YGaGe (P3m1), (11-20) surface, 6.2 Å film by HSE06 (remark: doubtful: the cell's symmetry or starting geometry may have kept it from a lower structure) → density of states within about 0.2 eV of the Fermi energy 0.478 states/eV per atom